Calculated properties

formula	space group	method	result
MgSn5Br12	C2/m, no. 12	r2SCAN+rVV10	calculated energy gap including spin-orbit interaction 2.33 eV
Li2ZnGeO4	Pmn21, no. 31	DFT-r2SCAN	zz component of the Li electric-field-gradient tensor in its principal axis system -0.047 ×10²¹ V/m²; asymmetry parameter of the electric field gradient at Li 0.29; magnitude of e²qQ/h at the Li site 0.045 MHz; frequency of the uppermost Li NQR line 0.023 MHz; zz component of the Zn electric-field-gradient tensor in its principal axis system -2.24 ×10²¹ V/m²; asymmetry parameter of the electric field gradient at Zn 0.76
K3AuH2	P21/m, no. 11	r2SCAN+rVV10 shifted to the HSE06 gap	refractive index in the long-wavelength limit 1.96; optical dielectric constant 3.84; real refractive index (589 nm) 2.14; Δn(λ → ∞) 0.096; birefringence Δn at 589 nm 0.196; Abbe number 5.8
CuAl	P6/mmm, no. 191	DFT-r2SCAN	real dielectric function ε_1(633 nm) -9.4; optical dielectric constant (imaginary part, 633 nm) 13